Calculated properties

According to rev-vdW-DF2//r²SCAN+rVV10, SF4 on Si(100)-(2×1) with each dimer atom capped by a single H (coverage 0.85 per nm², reacted: split into SF2 (on Si) and 2 × F (on Si), 2 S-F bonds opened) (remark: not checked against measurements; other products may be lower) has a reactive adsorption energy from the gas (negative if exothermic) of -2.58 eV.

At the HSE06-D3(BJ)//r²SCAN+rVV10 level, the reaction O-H* + Hf(NMe2)4 → O-Hf(NMe2)3* + HNMe2 (Hf(NMe2)4 = tetrakis(dimethylamido)hafnium) at a full inhibitor layer of trimethoxy(propyl)silane (bound by Si(nPr)(OMe)3 + H* → SiC5H13O2* + CH4O; 2.5 per nm²) on amorphous HfO2 with 6.7 OH/nm² (in-plane cell area 1.19 nm²) (remark: not checked against measurements; an unconfirmed saddle; one patch of a glass that a learned potential made) shows an ETS relative to the separated reactants of 2.03 eV, an energy barrier with respect to the adsorbed state of 2.73 eV and a shift of the transition-state energy by the inhibitor, inhibited less uninhibited surface, each at its best site of 4.09 eV.

At the detailed balance with unit sticking on rev-vdW-DF2 level, surface-bound CH3CH2CH2CH3 on (210)-oriented HfSi (silicon termination, axial lengths b < c < a) (remark: this method missed its lab check on binding energies) shows a log10(kd/s⁻¹) for desorption at 200 °C of 10.6, a log10(kd/s⁻¹) for desorption at 300 °C of 11.5 and a log10(kd/s⁻¹) for desorption at 400 °C of 12.0.

At the B2GP-PLYP-D3(BJ)//ωB97X-D3(BJ) level, the gas-phase ion-pair formation e⁻ + PtBr(CO)2 → PtBr(CO)⁻ + CO⁺ + e⁻ (remark: not checked against measurements) shows a thermochemical threshold at 0 K of 11.35 eV.

According to a collision-limit estimate on CCSD(T)//PBE0-D3(BJ), the gas-phase reaction BCpMe2 → BMe2 + Cp (remark: not checked against measurements) has a maximum possible log10 k∞ at 200 °C, k∞ in s⁻¹ of -19.9, a maximum possible log10 k∞ at 300 °C, k∞ in s⁻¹ of -12.9 and a maximum possible log10 k∞ at 400 °C, k∞ in s⁻¹ of -8.1.

According to r2SCAN meta-GGA, wurtzite AlN with Lu on 16.7% of the cation sites ((0001) film at 0% biaxial strain, one quasi-random Al40Lu8N48 cell, single domain) (remark: the same calculation in r2SCAN+rVV10 missed its lab check) has an effective thin-film piezoelectric coefficient d33,f (substrate-clamped, along the surface normal) of 6.18 pm/V.

According to PBEsol on HSE06 geometries, oxygen at the phosphorus position in zinc-blende indium phosphide (#216) (charge 0, spin 1/2, about Td symmetry, nucleus: In with 4 P at 2.56 to 2.58 Å, 6.38 Å from the atom with the most spin, mean of 12 alike) has a Voronoi atomic spin population ρ of 0.008 electrons.

According to rev-vdW-DF2, Hf(NMe2)4 adsorbed on bare C54-TiSi2(001) (coverage 0.64 per nm², intact) (remark: not checked against measurements; the thin slab distorts; the surface is metastable, as it has a lower form) has an adsorbate binding energy Eb (more negative = stronger binding) of -3.24 eV.

At the rev-vdW-DF2 level, B in place of one Rh atom 4.5 Å below the stepped Rh(211) surface (B relaxes off the site) (remark: this method missed its lab check on pure metals) shows a formation energy of substitutional B at the Rh site relative to BH3(g) − 3/2 H2(g) and Rh(s) of 0.15 eV.

According to r²SCAN+rVV10, Ru(EtCp)2 adsorbed on bare Ni(111) (adsorbed as the whole molecule, 1.20 per square nanometre) (remark: partly dissociated, with a bond stretched by over 18%) has a min. d(Ru–Ni), adsorbate Ru to surface Ni of 2.43 angstrom, a min. d(C–Ni), adsorbate C to surface Ni of 1.99 angstrom, a maximum adsorption-induced Ru–C bond length change of 2.235 angstrom, a largest Δr(C–C) upon adsorption of 0.072 angstrom and a maximum adsorption-induced C–H bond length change of 0.023 angstrom.

At the optB88-vdW//r²SCAN+rVV10 level, the reaction [C11H19O2]* + Ru(EtCp)2 → EtCp* + [C11H19O2]Ru(EtCp)* (Ru(EtCp)2 = bis(ethylcyclopentadienyl)ruthenium) at a full inhibitor layer of 2,2,6,6-tetramethyl-3,5-heptanedione (enol) (bound by Hthd + OH* → C11H19O2* + H2O; 1.4 per nm²), less one molecule per cell, on amorphous SiO2 with 4.1 OH/nm² (in-plane cell area 1.45 nm²) (remark: not checked against measurements; from a constrained structure, not a true saddle; one patch of a glass that a learned potential made; the slab has a lower form) shows an ETS relative to the separated reactants of 5.10 eV and an energy barrier with respect to the adsorbed state of 6.47 eV.

According to LAK on r²SCAN geometries, crystalline germanium (Fd-3m) with 2.0×10²⁰ cm⁻³ of nitrogen impurities occupying 0.463% of the lattice sites (neutral dopants arranged periodically, fixed undoped r2SCAN cell, without spin-orbit interaction, Ec evaluated at L) (remark: not checked against measurements) has a theoretical mean height above the valence band edge of the majority-spin impurity band in the forbidden gap of 0.29 eV, a theoretical E_min − E_VBM for the majority-spin impurity band in the gap of 0.00 eV, a theoretical top of the spin-up (majority) in-gap impurity band, referenced to the valence band top of 0.36 eV, a fractional occupancy f of the majority-spin impurity band within the gap of 90 %, a N site-projected character of the majority-spin impurity band (IB) within the bandgap of 10 % and an in-gap IB weight on the NN atoms of N (majority spin, ↑) of 29 %.

According to r²SCAN+rVV10, Ce-doped polar orthorhombic (Pca2_1) HfO2 with Ce on 6.25% of cation sites, the dopants filling adjacent cation planes normal to the polar phase's c axis in turn (σ = 0, Hf30Ce2O64 simulation cell, monodomain, direction 1 = longest axis, direction 3 = +P defined from the fluorite structure) (remark: not checked against measurements) has an elastic stiffness coefficient c11 (Voigt notation) of 394 GPa, an elastic stiffness coefficient c22 (Voigt notation) of 409 GPa, an elastic stiffness coefficient c33 (Voigt notation) of 393 GPa, an elastic stiffness coefficient c23 (Voigt notation) of 136 GPa, an elastic stiffness coefficient c13 (Voigt notation) of 118 GPa and an elastic stiffness coefficient c12 (Voigt notation) of 157 GPa.

According to HSE06//r²SCAN+rVV10, the removal of one surface atom as TiF4(g) on initially bare rutile TiO2(110), after replacing 5.2 O per nm² by 2 F each (1.15 nm² cell) (remark: not checked against measurements; an upper bound; sensitive to the slab's thickness) has a lowest removal energy found among the sites, with any ligands supplied by the surface of 2.74 eV.

According to ωB97M-V/C-PCM//B3LYP-D4, the aqueous cleavage of the Si-O bond of Si(OSiH3)2(OH)-OSiH3 (a cluster model of SiO2) by acid hydrolysis with H3O⁺ (3 further explicit waters, etchant at 1 mol/L, associative path) (remark: this method missed its lab check; a structure keeps a stray imaginary mode; probably too high, as the hydronium must stay beside the bond) has a ΔG(separated reactants → adduct Int2) at 25 °C of 83.8 kJ/mol.

At the CCSD(T)//ωB97X-D3(BJ) level, electron-impact cracking of InH2(OH2) gas to InH2⁺ + H2O + 2e⁻ (remark: not checked against measurements) shows a thermochemical threshold at 0 K of 7.02 eV.

At the ωB97M-V//ωB97X-D3(BJ) level, the removal of one fluorine atom from an isolated SnFBr3 molecule to leave SnBr3 (remark: not checked against measurements) shows a bond strength (BDE, 0 K) of 4.54 eV.

According to scalar-relativistic r²SCAN, a free pair of neutral lutetium and thallium atoms (for the lowest-energy unrestricted determinant found) has a net number of unpaired electrons at 0.45 Å of 2, a net number of unpaired electrons at 0.5 Å of 2, a net number of unpaired electrons at 0.6 Å of 2, a net number of unpaired electrons at 0.7 Å of 0.00, a net number of unpaired electrons at 0.8 Å of 2 and a net number of unpaired electrons at 0.9 Å of 2.

At the ωB97M-V/SMD//B3LYP-D4 level, the intermediate in the aqueous cleavage of the Si-N bond of Si(OH)3-NHSiF3 (a cluster model of silicon nitride) by acid hydrolysis with H3O⁺ (3 further explicit waters, etchant at 1 mol/L, associative path; at this point: adduct) shows a Wiberg bond order (WBO) of the silicon–nitrogen bond to the leaving group of 0.37, an IAO partial charge of the central Si of 1.88 e and a leaving N atom charge (IAO) of -0.98 e.

At the vdW-DF2 level, atomic N adsorbed on bare TiN(111), ending in Ti (surface coverage 1.08 /nm²) (remark: the same calculation in r2SCAN+rVV10 missed its lab check) shows an adsorbate binding energy Eb (more negative = stronger binding) of -7.88 eV and a ΔE_ads relative to ½ N2(g) of -2.76 eV.

According to HISS, a-In-Ga-Zn-O (In:Ga:Zn = 10:1:1) containing an H_i defect (S6 (177-atom structural model)) (remark: a learned potential made the glass; the activation energy is too high, to judge by measurements) has a percolation barrier for migration, referenced to the deepest site, charge +1 of 1.83 eV.

At the HSE06 on r²SCAN+rVV10 geometries level, HfO2:In,Nb (3.12 and 3.12 cat%, respectively) in the monoclinic P21/c phase (stress-free, Hf30InNbO64 SQS supercell, one configuration) (remark: not checked against measurements) shows an energy relative to the polar o-phase (Pca2_1) of -66.0 meV per formula unit.

At the rev-vdW-DF2 level, solid In(iPr-amd)3 (molecular crystal, space group R3, 1 formula unit per primitive cell, an ordered model of a disordered crystal) shows an average length of the In–N bonds of 2.275 angstrom, a shortest non-bonded C...H distance between molecules of 2.82 angstrom, a nearest H–H distance between neighbouring molecules of 2.28 angstrom and a nearest C–C distance between neighbouring molecules of 3.44 angstrom.

According to HSE06 on r²SCAN geometries, a Zn atom (bonded to 3 O at 1.85 to 1.96 Å) in a-InGaZnO4 (cooling rate 270 K/ps) (pristine, quenched model 2) (remark: such values missed their lab check; a learned potential made the glass) has a ⁶⁷Zn C_Q of 53.8 MHz.